Computed values

With transition-state theory on rev-vdW-DF2//r2SCAN+rVV10, we obtain for the reaction PH2(tBu) → PH(tBu)* + H* (PH2(tBu) = (tert-butyl)phosphine) on 2×1 reconstruction of the Si₀.₅Ge₀.₅ (100) surface terminated with one hydrogen per dimerized atom (surface cell area 1.22 nm², p = 10 Pa) (remark: this method missed its lab check on sticking probabilities; one random arrangement of the alloy; the product can fall back, so it assumes a further step that takes 1 s) a log10 of the net rate per site in s⁻¹ at 150 °C, ignoring competing reactions of -9.1, a log10 of the net rate per site in s⁻¹ at 250 °C, ignoring competing reactions of -9.9, a log10 of the net rate per site in s⁻¹ at 350 °C, ignoring competing reactions of -10.5 and a log10 of the net rate per site in s⁻¹ at 450 °C, ignoring competing reactions of -10.8.